DFT results

tetragonal Sn2Sb [I4/mmm, #139] / r2SCAN+rVV10 / ε2^inter(0.5 eV) 52 / ε2^inter(0.75 eV) 69 / ε2^inter(1 eV) 90 / ε2^inter(1.25 eV) 56 / ε2^inter(1.5 eV) 38 / ε2^inter(2 eV) 41
rhombohedral LaRhF6 [R-3, #148] / r2SCAN / electron DOS mass mde 8.7 m_e / conduction-band effective DOS at 300 K 6.4e+20 per cm³ / E_CB2 − E_CB1 0.00 eV / effective mass of holes 22 m_e / mdh* 36 m_e / valence-band effective DOS at 300 K 5.5e+21 per cm³